Computed values

## orthorhombic MoReS4 [Pmmn]
rVV10 results
atomic volume: 18.4 Å3/atom